Simulation summary

compound; system; method; remark; B_H [GPa]; shear modulus G (VRH) [GPa]
polar orthorhombic (Pca21) Hf0.5Zr0.5O2 with Al on 6.25% of the cation sites and Ta on 6.25% of the cation sites; σ = 0, single SQS configuration, Hf14Zr14Al2Ta2O64; PBEsol; not checked against measurements; 198; 101